First-principles data

We ran r2SCAN meta-GGA on Pb₂Cd₂Se₂TeS (#6) (1 + 1 superlattice) and found that its ΔE_f is -0.59 eV/atom.
We ran DFT (PBE) on cubic LaAlO3 (Pm-3m) (remark: doubtful: it includes the strain energy of another functional's geometry) and found that its ΔE_f is -3.26 eV/atom. Experiment gives LaAlO3 (perovskite, R-3c) a formation enthalpy of -1801.6 kJ/mol (298 K).